First-principles data

SrCa2SSe2 [Immm]; PET-OMat-S (machine-learned potential); ΔH_mix relative to Sr3SSe2 (Immm) and Ca3SSe2 (Immm) 12.86 meV atom⁻¹